Calculations on Fe2Co (space group P-3m1) with vdW-DF2 yield a density of states within about 0.4 eV of the Fermi level of 0.730 states/eV per atom, a spin polarisation near the Fermi level of -45.22 % and a largest spin moment on one atom of 2.522 μB. Calculations on Pd_Ni (site 2 of 3) in Pt5Ni7 (space group C2/m) (1 out of 21) with HSEsol yield a density of states within about 0.4 eV of the Fermi level of 0.291 states/eV per atom, a spin polarisation near the Fermi level of -20.61 %, a net spin moment of the cell of 25.38 μB and a largest spin moment on one atom of 1.221 μB. With DFT (r2SCAN), we obtain for neutral V_C (site 3 of 3) in Zr2CN (space group P3m1) (36 atoms per supercell) a density of states within about 0.4 eV of the Fermi level of 0.263 states/eV per atom. Calculations on Zn_Ga in Ba2Pt5Ga4 (space group Fmmm) (1 out of 12) with DFT-PBEsol yield a density of states within about 0.4 eV of the Fermi level of 0.368 states/eV per atom.